Calculated properties

## Al2 Ni1 Ru1 in P4/mmm, no. 123
MACE-MPA-0 (machine-learned potential) results
shear modulus (Hill average): 102.1 GPa
Young's modulus (Hill average): 256.7 GPa
elastic constant C11: 312.0 GPa
elastic constant C12: 128.5 GPa
elastic constant C13: 101.3 GPa
elastic constant C33: 299.1 GPa

## Bi1 S3 Sb1 in R3m, no. 160
rev-vdW-DF2 results
shear modulus (Hill average): 23.02 GPa
Young's modulus (Hill average): 56.96 GPa
elastic constant C11: 93.88 GPa
elastic constant C12: 27.35 GPa
elastic constant C13: 20.04 GPa

## In1 N4 Sc2 Y1 in Pmm2, no. 25
PET-OMAD-S (machine-learned potential) results
shear modulus (Hill average): 117.1 GPa
Young's modulus (Hill average): 288.8 GPa
Poisson's ratio (Hill average): 0.233
longitudinal speed of sound in a polycrystal: 7.554 km/s
transverse speed of sound in a polycrystal: 4.456 km/s
elastic Debye temperature: 636.7 K

## ordered In₀.₂₅Al₀.₇₅P₀.₅Sb₀.₅ in R3m, no. 160
SevenNet-0 (machine-learned potential) results
shear modulus (Hill average): 20.57 GPa
Young's modulus (Hill average): 54.66 GPa
elastic constant C11: 87.70 GPa
elastic constant C12: 41.57 GPa
elastic constant C13: 33.64 GPa
elastic constant C33: 85.34 GPa